Mg and Ti co-doped wurtzite AlN (16.7% and 16.7% of cation sites, respectively), film orientation (0001), biaxial strain -1%, one Al32Mg8Ti8N48 SQS, switching path: uniform, via layered hexagonal / DFT-r2SCAN (remark: the same calculation in r2SCAN+rVV10 missed its lab check; real films switch at far lower fields) / theoretical intrinsic coercivity from the steepest slope of the polarization-reversal path, forward: 30.5 MV/cm / intrinsic switching field from the maximum slope of the energy path, backward: 29.7 MV/cm
m-HfO2(-111) chlorinated to 9.2 Cl per nm², reaction Hf(SCH3)3* + Cl* + CH3SH(g) → Hf(SCH3)4* + HCl(g) at a top Hf atom (originally bonded to 4 O and 3 Cl), in-plane supercell area: 1.31 nm2 / ωB97M-V//r²SCAN+rVV10 (remark: not checked against measurements; includes the strain of a crowded layer; may include a rearrangement of the surface) / reaction energy of ligand uptake: 0.68 eV
the reaction Ir(CF3C(O)CC(CF3)O)(CO)2* → Ir(CO)2* + CF3C(O)CC(CF3)O* on Ir(100) / rev-vdW-DF2 (remark: this method puts whole depositions too far uphill) / energy of reaction with all species adsorbed separately: -0.46 eV
adsorbed SiHCl3 on clean InP(110), coverage 0.68 per nm², reacted: split into SiHCl2 (on P) and Cl (on In), 1 Si-Cl bond opened / RPBE-D3//r²SCAN+rVV10 (remark: the same calculation in r2SCAN+rVV10 missed its lab check; other products may be lower) / reactive adsorption energy relative to the gas-phase molecule (negative = exothermic): -1.25 eV
vacancy of Pt beside an adatom of H in free-standing monolayer 1T-PtSe2 / r²SCAN+rVV10 (remark: depends on the cell's size; the same atoms are lower as another defect; not checked against measurements) / Eb for neutral defects (positive if bound): 1.21 eV
bare α-quartz SiO2(0001), closed by siloxane bridges, etch step (*O)4Si + HF(g) → (*O)3SiF + *OH (HF breaking the Si-O back bond), in-plane supercell area: 1.44 nm2 / RPBE//r²SCAN+rVV10 (remark: r2SCAN+rVV10 missed its lab check on barriers; a higher saddle may lie on the way; any barrier to the etchant's arrival is left out) / Ea,rev: 0.65 eV
near-interface H interstitial in HfSiO4/Si(001), 0.1 Å into the Si from interface 2, the lower (001) face of Si against HfSiO4, bonded to 1 O at charge +1, bonded to 1 Si at charge -1 / DFT-HSE06 (remark: one site in one model; its rebonding leaves an atom further out short of a bond) / net spin magnetic moment in charge state -1: 0.00 Bohr magnetons / nearest-neighbour distance of the H atom (H–Si), q = -1: 1.532 angstrom / IAO partial charge on H (charge state -1): -0.15 e
β-Si3N4(0001) functionalized with NH2 at 6.0/nm² and NH at 6.0/nm², band of the skeletal bend at Si bonded to C, N and two O (mixed with the Si-C stretch of C bonded to two C and Si; the highest in wavenumber of 3 such; one mode per cell) at the reacting site after the step N-H* + SiPh(OMe)3 → N-SiPh(OMe)2* + MeOH, slab model with a cell area of 1.5 nm² / r²SCAN+rVV10 (remark: such values missed their lab check in r2SCAN+rVV10; the product may have lower forms) / vibrational frequency in the harmonic approximation: 742 cm^-1 / harmonic wavenumber after deuteration (H → D): 710 cm^-1